Calculated properties

With r2SCAN, harmonic, we obtain for AlZn₄Cd₁₁PTe₁₅ in Cm, No. 8 (element: P) a single-axis r.m.s. atomic displacement √⟨u²⟩ of P at T = 298 K (r2SCAN meta-GGA) of 0.120 angstrom.